DFT results

Al5P4As [I-4], at 1.5 GPa by RS-DDH → calculated minimum direct band gap 2.608 eV